Computed values

Within GGA-PBEsol, CsBrI₆ (space group R-3m, #166) (remark: doubtful) is found to have a reflectance at 589 nm of 38.95 % and an extinction coefficient at 589 nm of 1.423.
WNbS₄ (space group P-6m2, #187) was studied in rev-vdW-DF2, where its formation energy equals -1.08 eV/atom.
Within revTPSS, PtCo₂Ni₂Si₁₀ (space group R3m, #160) is found to have a density of states within about 0.4 eV of the Fermi level of 0.188 states/eV per atom.
MnPt₄Li₃ (space group Pmmm, #47) was studied in r2SCAN meta-GGA, where its magnetic moment equals 0.57 μB/atom.
Within r2SCAN meta-GGA, MnFeSn (space group Pnma, #62) ((001) plane strained biaxially by -1.2%) is found to have a magnetic moment of 1.89 μB/atom.
Within r2SCAN+D3(BJ), C₁₂H₁₂O₄ (space group C2/m, #12) (at p = 4.5 GPa) (remark: without LO-TO splitting) is found to have a highest zone-center phonon of 3266 cm-1.
Within HSE12s, Ti₁₀TaNb (space group C2/m, #12) ((001) plane strained biaxially by +1.2%) is found to have a density of states within about 0.4 eV of the Fermi level of 1.109 states/eV per atom.
In₂Al₂PAs₃ (space group Cmm2, #35) ((001) plane strained biaxially by +1.5%) was studied in HSE03, where its computed smallest direct gap equals 1.488 eV.
Within GW (G₀W₀@PBEsol), CsCl-type TaMo is found to have a computed band gap of 0.00 eV.
Li2TaBiO6 (space group R3) (+1.5% shear strain between [0001] and [11-20]) was studied in r2SCAN meta-GGA, where its median energy of the optical transitions equals 6.286 eV, its energy relative to the unstrained cell equals 0.802 meV/atom and its shear stress equals 1.535 GPa.
BaCuBiS₃ (space group P2₁/m, #11) ([010] axis strained by +1.5%, remaining dimensions unchanged) was studied in r2SCAN meta-GGA, where its mean distance to the nearest neighbour equals 2.651 Å, its shortest distance from S to its first shell of neighbours equals 2.355 Å and its longest distance from S to its first shell of neighbours equals 3.228 Å.
LuAlB2O6 (space group R-3) was studied in r2SCAN meta-GGA (remark: doubtful), where its hole mass (harmonic mean over directions) equals 2.280 m_e.